First-principles data

crystal & symmetry & system & method & theoretical VBM–CBM gap [eV] \\
\hline
PtNi$_{2}$CuAl$_{4}$ & P4mm, #99 & (110) surface, 10.3 Å thick & HSE03 & 0.00 \\
BaZrPd$_{2}$Sb$_{2}$ & P$\bar{3}$m1, #164 & (11$\bar{2}$0) surface, 9.1 Å thick & LDA & 0.00 \\
Mn$_{6}$FeCo$_{5}$ & Immm, #71 & - & PBEsol+DMFT & 0.00 \\
Ga$_{3}$AlPN$_{2}$As & Pm, #6 & - & GW (G0W0@HSE06) & 1.06 \\
Sc$_{3}$Pd$_{2}$Cu & P4/mmm, #123 & - & HSE06 & 0.00 \\
Sr$_{2}$ScBiO$_{6}$ & R$\bar{3}$, #148 & - & HSE06 & 3.95 \\
Mg3La3PdIn2 & P-62m & (10-10) surface, 13.2 Å film & HSE06 & 0.00 \\
Nb$_{2}$MoZn & P4/mmm, #123 & - & HSE06 & 0.00 \\